crystal & system & theory & remark & reaction enthalpy at 298 K [kJ/mol] \\
\hline
gas-phase reaction Si(OCH3)3(CH2CH2CH3) + Si(O)(OSiH3)2 → Si(OCH3)(OSiH3)2(OSi(OCH3)2(CH2CH2CH3)) & second reactant: a molecular model of a silanone, which is an Si=O; surface modeled: silica & PW6B95-D3(BJ)//ωB97X-D3(BJ) & not checked against measurements & -336.4 \\